Simulation summary

Within transition-state theory on optB88-vdW//r2SCAN+rVV10, the reaction Mo(CO)6 → Mo(CO)5* + CO* at a full inhibitor layer of benzotriazole (bound by benzotriazole → C6H4N3* + ½ H2; 5.0 per nm²), less one molecule per cell, on bare TiN(100) (1.78 nm² cell, gas at 10 Pa) (remark: not checked against measurements; a higher saddle may lie on the way; a structure isn't fully relaxed; with estimated vibrations) is found to have a log10 of the reverse rate constant in s⁻¹ (250 °C) of -1.9.